At the r2SCAN+D4 level, TaIrTe₄ (001) (Pmn2₁) shows a surface energy of 0.16 J/m2.
At the r²SCAN level, the (211) surface of Mg3Al2 (P4132) shows a surface energy of 0.85 J/m2.
According to r2SCAN+U, Y₇GaCr₈Te₈O₄₈ (10-1) (P-1) (remark: may be polar) has a surface energy of 1.26 J/m2.
At the r²SCAN level, the (012) surface of Cu3V2O8 (P-1) shows a surface energy of 0.77 J/m2.
According to LDA, LiRu₃Al₄ (011) (Pmmm) has a surface energy of 2.17 J/m2.
According to r²SCAN, Hf₄CuGe₄ (001) (C2/m) has a surface energy of 1.63 J/m2.
At the r²SCAN level, MnAl₂Si (212) (P4₂/mnm) (NSP calculation) (remark: may be polar) shows a surface energy of 1.88 J/m2.
According to r²SCAN, Rh₂Pt (013) (Pnma) has a surface energy of 2.04 J/m2.
At the r2SCAN+rVV10 level, RbBiCdTe₃ (021) (Cmcm) shows a surface energy of 0.34 J/m2.
According to r²SCAN, the (22-1) surface of VCrSi4 (P2) has a surface energy of 2.00 J/m2.
At the r²SCAN level, the (11-1) surface of MgZn15Si8O40 (P1) (remark: may be polar) shows a surface energy of 1.06 J/m2.
At the r²SCAN level, Ca₂Pd₅P₂ (113) (P4/mmm) shows a surface energy of 1.13 J/m2.